Simulation summary

- monoclinic CdO3SnZn(010) slab (P2_1/m, #11), 6.6-Å-thick slab: r2SCAN+D3(BJ) E_vac − E_VBM 4.99 eV